Simulation summary

Calculations on an iron dopant on a chromium site (FeCr) in CrCo<sub>2</sub>Si (#225) (1 of 8 replaced) with DFT-r2SCAN yield a cell length a of 5.590 Å, a mean distance between the dopant and its 8 nearest neighbours of 2.398 Å and a relative change in volume per atom of 0.055 %.
With DFT (LDA), we obtain for a neutral zinc vacancy (VZn) (next to 4 Te) in Zn<sub>4</sub>SeTe<sub>3</sub> (#115) (32 atoms per supercell) (remark: doubtful) a total magnetization of the cell of 0.001 μ_B.
Calculations on YNbO<sub>4</sub> (#4) with SevenNet-0 (machine-learned potential) yield a B<sub>0</sub> of 142 GPa.
Calculations on a neutral In-on-Al antisite (site 3 of 3) in In3Al3P5As (P3m1) (36-atom cell) with DFT-PBEsol yield an avg. 1NN radial relaxation around the defect (+ outward, − inward) of 0.140 Å and a maximum host-atom displacement of 0.171 Å.